[rev-vdW-DF2//r2SCAN+rVV10] α-cristobalite SiO2(101) with 4.9 single silanols per nm², etch step (*O)SiF2(CH3) + H2O(g) → *OH + SiF2(CH3)(OH)(g) (H2O breaking the last Si-O back bond), 1.63 nm² cell (remark: r2SCAN+rVV10 missed its lab check on barriers): activation barrier (from the adsorbed state) = 1.45 eV, transition-state energy (relative to the separated reactants) = 0.81 eV, reverse barrier (from the adsorbed products) = 1.16 eV
[r2SCAN+rVV10] H-covered Ge(111), reaction GaCH3(g) + H* → GaH(CH3)* (insertion in a surface bond) at a surface Ge atom, 1.25 nm² cell (remark: not checked against measurements): activation barrier (from the adsorbed state) = 0.44 eV, transition-state energy (relative to the separated reactants) = 0.12 eV, reverse barrier = 1.64 eV, overall barrier (largest rise from any state to a later one) = 0.44 eV